formula	symmetry	functional	per-atom electron population of the occupied Ir(5d) states	centre of gravity of the occupied Ir 5d states with respect to the Fermi energy [eV]	per-atom electron population of the occupied Zn(3d) states	centre of gravity of the occupied Zn 3d states with respect to the Fermi energy [eV]	per-atom electron population of the occupied Si(3p) states	centre of gravity of the occupied Si 3p states with respect to the Fermi energy [eV]
calcium iridium zinc silicide (CaIrZnSi$_2$)	I$\bar{4}$m2	DFT (r2SCAN)	8.3	-3.18	9.9	-7.96	3.4	-3.79